When a complex of a C dopant on a N site and a C dopant on a N site (CN–CN) in sinoite (Si2N2O) (net charge +2 e) is calculated with DFT (r2SCAN) (remark: such values missed their lab check; the frozen core may make Si's shifts 10 to 20% too large), the initial-state Si 2p core-level shift ΔE_B with respect to the perfect crystal for the atom at 1.7 Å from the defect centre is 1.41 eV, the initial-state Si 2p core-level shift ΔE_B with respect to the perfect crystal for the atom at 2.2 Å from the defect centre is 0.95 eV, the initial-state Si 2p core-level shift ΔE_B with respect to the perfect crystal for the atom at 2.3 Å from the defect centre is 0.96 eV, the initial-state Si 2p core-level shift ΔE_B with respect to the perfect crystal for the atom at 2.5 Å from the defect centre is 1.50 eV, the initial-state Si 2p core-level shift ΔE_B with respect to the perfect crystal for the atom at 4.2 Å from the defect centre is 2.18 eV and the initial-state Si 2p core-level shift ΔE_B with respect to the perfect crystal for the atom at 5.5 Å from the defect centre is 1.44 eV.
When a complex of Te on a lattice site and Se on a lattice site (TeSi–SeSi) in c-Si (net charge 0 e) is calculated with DFT (r2SCAN) (remark: such values missed their lab check; one k-point can split like atoms by about 0.3 eV; the frozen core may make Si's shifts 10 to 20% too large), the initial-state E_B(defective) − E_B(pristine) for Si 2p, averaged over 3 atoms 3.0 Å from the defect center is 0.46 eV, the initial-state E_B(defective) − E_B(pristine) for Si 2p, averaged over 3 atoms 3.5 Å from the defect center is 0.57 eV, the initial-state E_B(defective) − E_B(pristine) for Si 2p, averaged over 2 atoms 4.2 Å from the defect center is 0.16 eV, the initial-state E_B(defective) − E_B(pristine) for Si 2p, averaged over 3 atoms 4.6 Å from the defect center is -0.01 eV, the initial-state E_B(defective) − E_B(pristine) for Si 2p, averaged over 3 atoms 5.2 Å from the defect center is 0.04 eV and the initial-state E_B(defective) − E_B(pristine) for Si 2p, averaged over 2 atoms 5.3 Å from the defect center is 0.10 eV.
We ran DFT (r2SCAN) on a complex of a Ga dopant on a Si site and an As dopant on a Si site (GaSi–AsSi) in 4H-SiC (4H, charge 0, sites Si[4 C, 1.88–1.89 Å] and Si[4 C, 1.89–1.90 Å]) (remark: such values missed their lab check) and found that its initial-state E_B(defective) − E_B(pristine) for Si 2p, averaged over 2 atoms 3.4 Å from the defect center is -0.19 eV, its initial-state E_B(defective) − E_B(pristine) for Si 2p, averaged over 2 atoms 4.1 Å from the defect center is -0.22 eV and its initial-state E_B(defective) − E_B(pristine) for Si 2p, averaged over 2 atoms 4.4 Å from the defect center is -0.22 eV.
We ran DFT (r2SCAN) on a complex of a N-site vacancy and a Ge dopant on a Si site (VN–GeSi) in beta-Si3N4 (charge state +3, at the N site with 3 Si neighbors at 1.73 Å) (remark: such values missed their lab check; the frozen core may make Si's shifts 10 to 20% too large) and found that its initial-state E_B(defective) − E_B(pristine) for Si 2p, averaged over 2 atoms 3.2 Å from the defect center is 2.21 eV and its initial-state E_B(defective) − E_B(pristine) for Si 2p, averaged over 2 atoms 3.5 Å from the defect center is 1.37 eV.